Experiment gives unstrained GaAs (F-43m) a band gap of 1.43 eV (bulk).
Task: estimate the PBEsol result for ZB gallium monoarsenide (-3% biaxial strain in the (001) plane).
Answer: calculated band gap 0.5 eV

As measured, Tc (phase not stated) has a band gap of 0 eV (metallic, no gap).
Task: estimate the r²SCAN result for Tc (Fm-3m).
Answer: calculated band gap 0.0 eV